DFT results

formula & space group & case & theory & remark & result \\
\hline
Zr3Mo3Bi2 & R32 & - & DFT (LDA) & - & density of states within about 0.2 eV of the Fermi level 0.645 states/eV per atom \\
AuAg & R$\bar{3}$m & starting from the CuPt-type structure & DFT-PBE & - & density of states within about 0.2 eV of the Fermi level 0.280 states/eV per atom; mean Fermi velocity 13.37 10⁵ m/s; energy relative to the R-3m structure -16.84 meV/atom \\
MgAg$_2$In & Fm$\bar{3}$m & - & PBE+D3 & doubtful: the k-mesh, or the interpolation on it, may be too coarse & density of states within about 0.2 eV of the Fermi level 0.206 states/eV per atom; mean Fermi velocity 14.51 10⁵ m/s \\
Ni3S2 & R32 & +3% biaxial strain in the (0001) plane, other dimensions held & LDA (VWN) & - & density of states within about 0.2 eV of the Fermi level 0.449 states/eV per atom \\